Calculated properties

clean Si(111)-2×2 with adatoms, reaction SiH2Br2(g) → SiH2Br* + Br* (dissociative adsorption; SiH2Br goes to the Si rest atom and Br to the Si adatom) at an adatom and the nearest rest atom (bare Si and bare Si), 1.54 nm² cell | transition-state theory on HSE06-D3(BJ)//r2SCAN+rVV10 (remark: r2SCAN+rVV10 missed its lab check on barriers; a lower path may exist) | log10 of the rate in s⁻¹ per unoccupied site for gas-phase reactant at 1 Torr crossing the barrier at 400 °C 3.2 | log10 of the rate in s⁻¹ per unoccupied site for gas-phase reactant at 1 Torr crossing the barrier at 600 °C 2.9 | log10 of the rate in s⁻¹ per unoccupied site for gas-phase reactant at 1 Torr crossing the barrier at 800 °C 2.7 | log10 of the rate in s⁻¹ per unoccupied site for gas-phase reactant at 1 Torr crossing the barrier at 1000 °C 2.6 | log10 of the surface reaction rate constant in s⁻¹, starting from the adsorbed state, at 400 °C 9.7 | log10 of the surface reaction rate constant in s⁻¹, starting from the adsorbed state, at 600 °C 10.3
α-cristobalite SiO2(101) with 4.9 single silanols per nm², reaction O-SiCl3* + H2O2 → O-SiCl2(OOH)* + HCl (co-reactant's ligand exchange; following O-H* + SiCl4 → O-SiCl3* + HCl; the grafted Si is bonded to one O of the surface), 1.63 nm² cell | transition-state theory on HSE06-D3(BJ)//r2SCAN+rVV10 with a CCSD(T) cluster correction (remark: r2SCAN+rVV10 missed its lab check on barriers) | log10 of the gas-surface reaction rate per available site (s⁻¹) at a reactant partial pressure of 1 Torr and 100 °C -6.4 | log10 of the gas-surface reaction rate per available site (s⁻¹) at a reactant partial pressure of 1 Torr and 200 °C -5.1 | log10 of the gas-surface reaction rate per available site (s⁻¹) at a reactant partial pressure of 1 Torr and 300 °C -4.3 | log10 of the gas-surface reaction rate per available site (s⁻¹) at a reactant partial pressure of 1 Torr and 400 °C -3.7 | base-10 logarithm of the forward reaction rate constant (s⁻¹) from the adsorbed complex at 100 °C -2.7 | base-10 logarithm of the forward reaction rate constant (s⁻¹) from the adsorbed complex at 200 °C 0.1
(0001)-oriented β-Si3N4 capped with Cl and NH at respective areal densities of 6.0 and 6.0 per nm², etch step (*N)2SiCl2 + HF(g) → (*N)SiCl2F + *NH (HF breaking the Si-N back bond; once the site has reacted with 1 HCl; the site also has a dative bond to *NH2), 1.50 nm² cell | transition-state theory on HSE06-D3(BJ)//r2SCAN+rVV10 with a CCSD(T) cluster correction (remark: r2SCAN+rVV10 missed its lab check on barriers; a barrierless path may exist; includes the relief of any strain from the step before) | log10 of the forward rate per vacant site (s⁻¹) from the gas at a reactant partial pressure of 1 Torr and 25 °C -10.1 | log10 of the forward rate per vacant site (s⁻¹) from the gas at a reactant partial pressure of 1 Torr and 250 °C -4.9 | log10 of the forward rate per vacant site (s⁻¹) from the gas at a reactant partial pressure of 1 Torr and 600 °C -2.0
Ge(110), with one H on each top Ge atom, etch step (*Ge)(*GeH)2Ge(CH3) + HF(g) → (*Ge)(*GeH)GeF(CH3) + *GeH2 (HF breaking the Ge-Ge chain bond), 1.36 nm² cell | transition-state theory on r2SCAN+rVV10 (remark: this method missed its lab check on barriers) | log10 of the forward rate per vacant site (s⁻¹) from the gas at a reactant partial pressure of 1 Torr and 25 °C -27.8 | log10 of the forward rate per vacant site (s⁻¹) from the gas at a reactant partial pressure of 1 Torr and 250 °C -14.5 | log10 of the forward rate per vacant site (s⁻¹) from the gas at a reactant partial pressure of 1 Torr and 600 °C -7.3 | log10 k (k in s⁻¹, reaction from the adsorbed state, 25 °C) -21.7 | log10 k (k in s⁻¹, reaction from the adsorbed state, 250 °C) -7.2